At the r²SCAN+rVV10 with HSE06 band edges level, BiI3 on PtSTe (remark: this method failed a lab check: barrier for holes) shows a hole barrier from the bottom layer into the top layer of 1.807 eV.
According to DFT-r2SCAN, Zr3Cu4Si2 on β-Ga2O3(100) has an interface energy per unit area of -2.58 J/m².
According to r²SCAN+rVV10 with HSE06 band edges, the D019 Ti3Al(0001)/trigonal Ag2BaS2(0001) interface (remark: this method failed a lab check: a barrier's change between two metals on one substrate) has an n-type SBH of 0.01 eV and a p-type SBH of 1.98 eV.
According to r²SCAN+rVV10 with HSE06 band edges, a tetragonal Pb2ZrTiO6(100) [perovskite (110)]/orthorhombic LaLuO3(100) stack has a hole barrier from the film into the substrate of 0.66 eV.
According to r²SCAN+rVV10, face-centered cubic Pd(111) with a trigonal SiO2(10-10) overlayer (remark: an idealized interface; this method failed its lab check) has a reciprocal of the frozen-ion interface capacitance per unit area of -3.5 m²/F and a clamped-ion equivalent oxide thickness change ΔEOT of -1.2 angstrom.
According to HSE06 + spin-orbit coupling, the interface of AlAsP (P fraction 0.75) with InAlP (In fraction 0.375), pseudomorphic on GaAs(001) has an electron barrier from the first layer into the second layer of 0.256 eV, a hole barrier from the first layer into the second layer of 0.015 eV, a theoretical band gap of the first layer of 1.870 eV and a theoretical band gap of the second layer of 2.141 eV.
According to r²SCAN+rVV10, cubic TiCoSb(100) with a rhombohedral Bi(01-15) overlayer has a shortest nearest-neighbor distance across the interface of 2.61 angstrom and an interface dipole of 0.03 eV.
According to HSE06 + spin-orbit coupling, In0.5Al0.375Ga0.125As0.125P0.875/In0.5Al0.5As0.5P0.5 on GaAs(001) has an electron barrier from the first layer into the second layer of -0.008 eV, a hole barrier from the first layer into the second layer of -0.195 eV, a theoretical band gap of the first layer of 2.133 eV and a theoretical band gap of the second layer of 1.930 eV.